Task: estimate the DFT-PBE result for Cd2BaP2 in P-3m1, trigonal ((11-20) biaxial strain, ε = +0.5%).
Answer: hole mass (harmonic mean over directions) 0.167 m_e, energy relative to the unstrained cell 0.387 meV/atom and mean in-plane stress, positive in tension 0.528 GPa

Task: estimate the DFT (LDA) result for ScNbO4 (scandium niobate) in P-4m2, tetragonal (under an applied pressure of 4 GPa).
Answer: hole mass (harmonic mean over directions) 1.188 m_e

Q: What does DFT-r2SCAN give for InB5N6 in Cm, monoclinic (remark: doubtful)?
A: The hole mass (harmonic mean over directions) is 1.007 m_e.

Task: estimate the DFT-PBEsol result for Al2GaB3N6 in P3m1, trigonal.
Answer: hole mass (harmonic mean over directions) 0.703 m_e

Task: estimate the PW91 result for Zn3CdS4 in P3m1, trigonal ((0001) biaxial strain, ε = -1%).
Answer: hole mass (harmonic mean over directions) 0.487 m_e

Task: estimate the DFT-r2SCAN result for HfMg4SiO8 in C2/m, monoclinic (under an applied pressure of 16 GPa) (remark: doubtful).
Answer: hole mass (harmonic mean over directions) 3.376 m_e

Q: What does GLLB-SC give for half-Heusler TiPtGe in F-43m (-0.8% biaxial strain in the (001) plane)?
A: The hole mass (harmonic mean over directions) is 0.624 m_e.

Q: What does DFT-PBE give for TiZrHfO6 in P3m1, trigonal?
A: The hole mass (harmonic mean over directions) is 0.723 m_e.